DFT results

When ordered In0.75Al0.25P(11-20) surface [R-3m] (9.5 Å film) is calculated with rVV10, the D(E) averaged from about 0.2 eV below to about 0.2 eV above E_F is 0.335 states/eV per atom. We ran TASK on FePd2Cu(100) surface [I4/mmm] (9.7 Å film) and found that its D(E) averaged from about 0.2 eV below to about 0.2 eV above E_F is 0.510 states/eV per atom, its spin polarization ratio near the Fermi energy is -64.33 % and its largest atomic spin magnetic moment is 3.650 μ_B.